Simulation summary

Within r2SCAN+rVV10, an unsupported 8-cation-layer ZrO2 (-101) slab cleaved from the monoclinic P21/c phase (bare slab, in-plane cell relaxed, areas from the unrelaxed cell) (remark: not checked against measurements) is found to have an average metal–oxygen bond distance for surface O bonded to 2 cations of 2.00 Å, an average q_Bader of surface O bound to 2 cations of -1.28 e, an average metal–oxygen bond distance for surface O bonded to 3 cations of 2.11 Å and an average q_Bader of surface O bound to 3 cations of -1.31 e.
An O atom (neighbours Ga at 1.88 Å (which has 5 O), In at 2.15 Å (6 O), In at 2.18 Å (5 O); 3.52 Å from the defect) at interstitial H (charge -1; as H on metal; nearest metals Zn at 1.8 Å, In at 1.9 Å, Zn at 2.5 Å, In at 2.7 Å and Ga at 3.3 Å) in amorphous In-Ga-Zn oxide (In:Ga:Zn = 3:1:2) was studied in r2SCAN ΔSCF (remark: not checked against measurements; a learned potential made the glass; usually not the lowest form at this charge; includes a lasting rearrangement of the glass; without the cell's charged background, about 0.2 eV higher per unit of positive charge), where its O 1s XPS binding energy shift vs. the mean over O atoms in the defect-free film equals -0.27 eV.